First-principles data

With rev-vdW-DF2//r2SCAN+rVV10, we obtain for the reaction O-H* + Co(acac)3 → O-Co(acac)2* + Hacac (first ligand exchange) on alpha-cristobalite SiO2 (101) surface, single silanol coverage 4.9 /nm² (periodic surface cell, 1.63 nm²) (remark: r2SCAN+rVV10 missed its lab check on barriers; a structure isn't fully relaxed; its electronic state is in doubt; the saddle may be that of another motion) an activation barrier (from the adsorbed state) of 1.41 eV, a transition-state energy (relative to the separated reactants) of 0.19 eV and a reverse barrier (from the adsorbed products) of 1.11 eV.
With r2SCAN+rVV10, we obtain for the etch step (*N)2(*NH)SnF + HF(g) + H2O(g) → (*N)2SnF2···*NH2 + H2O(g) (HF adding across the Sn-N back bond (to *NH), with H2O as the proton's relay; Sn in place of the reacting Si atom) on β-Si3N4(0001) surface with 6.0 NH2 groups and 6.0 NH groups per nm² (supercell cross-section 1.50 nm²) (remark: this method missed its lab check on barriers; a lower path may exist) an activation barrier (from the adsorbed state) of 1.01 eV.
Calculations on the etch step (*Si)(*SiH)Si(OH)2 + H2O(g) + H2O(g) → (*Si)Si(OH)3 + *SiH2 + H2O(g) (H2O breaking the Si-Si chain bond, with a second H2O as the proton's relay; once the site has reacted with 1 H2O) on Si(110) with a monolayer of H (one on each outermost Si atom) (supercell cross-section 1.25 nm²) with HSE06-D3(BJ)//r2SCAN+rVV10 with a ωB97M-V cluster correction (remark: r2SCAN+rVV10 missed its lab check on barriers) yield an activation barrier (from the adsorbed state) of 2.00 eV, a transition-state energy (relative to the separated reactants) of 1.11 eV and a reverse barrier (from the adsorbed products) of 1.70 eV.
Calculations on the reaction O-H* + Sn(NMe2)4 → O-Sn(NMe2)3* + HNMe2 (first ligand exchange) on monoclinic HfO2(-111) surface, hydroxylated to 2.3 terminal OH nm⁻² and 2.3 bridging OH nm⁻², with 2.3 H2O nm⁻² (periodic surface cell, 1.31 nm²) with rev-vdW-DF2//r2SCAN+rVV10 (remark: r2SCAN+rVV10 missed its lab check on barriers; a barrierless path may exist) yield an activation barrier (from the adsorbed state) of 0.07 eV, a transition-state energy (relative to the separated reactants) of -1.00 eV and a reverse barrier (from the adsorbed products) of 0.09 eV.
With HSE06-D3(BJ)//r2SCAN+rVV10, we obtain for the etch step (*Si)GeF3 + HF(g) → *SiH + GeF4(g) (HF breaking the last Ge-Si back bond; once the site has reacted with 2 F2) on Si0.5Ge0.5(100)-(2×1):F (one F per dimer atom) (at the Ge that starts bonded to F at 1.70, F at 1.76, F at 1.76, F at 2.27 and Si at 2.37 Å, whose 2.37 Å bond breaks, 1.22 nm² cell) (remark: r2SCAN+rVV10 missed its lab check on barriers; one random arrangement of the alloy) an activation barrier (from the adsorbed state) of 2.08 eV, a transition-state energy (relative to the separated reactants) of 1.81 eV and an overall barrier (largest rise from any state to a later one, desorption included) of 2.08 eV.
Calculations on the reaction O-H* + (O)2Zr(NMe2)2* → (O)3Zr(NMe2)* + HNMe2 (later ligand exchange; following O-H* + Zr(NMe2)4 → O-Zr(NMe2)3* + HNMe2 and then O-H* + O-Zr(NMe2)3* → (O)2Zr(NMe2)2* + HNMe2; the grafted Zr is bonded to two O and one OH of the surface) on hydroxylated α-Al2O3(0001), with 15.3 bridging OH per nm² (slab area 1.37 nm² per cell) with HSE06-D3(BJ)//r2SCAN+rVV10 (remark: r2SCAN+rVV10 missed its lab check on barriers) yield an activation barrier of 0.08 eV, a reverse barrier (from the adsorbed products) of 0.99 eV and an overall barrier (largest rise from any state to a later one, desorption included) of 0.97 eV.
Calculations on the etch step (*Ge)2GeF2 + HF(g) + H2O(g) → (*Ge)GeF3 + *GeH + H2O(g) (HF breaking the Ge-Ge back bond, with H2O as the proton's relay; once the site has reacted with 1 HF) on Ge(111) with a monolayer of H (one on each outermost Ge atom) (supercell cross-section 1.25 nm²) with HSE06-D3(BJ)//r2SCAN+rVV10 (remark: r2SCAN+rVV10 missed its lab check on barriers; a lower path may exist) yield an activation barrier (from the adsorbed state) of 2.16 eV, a transition-state energy (relative to the separated reactants) of 1.24 eV and a reverse barrier (from the adsorbed products) of 1.39 eV.
With rev-vdW-DF2//r2SCAN+rVV10, we obtain for the reaction SiH2(g) + H* → SiH3* (insertion in a surface bond) at a surface N atom on InN (000-1) face covered with adsorbed hydrogen (H on 3 of every 4 surface atoms, 1.30 nm² slab cell) (remark: not checked against measurements; a higher saddle may lie on the way; a lower path may exist) an activation barrier (from the adsorbed state) of 3.48 eV and a reverse barrier of 2.99 eV.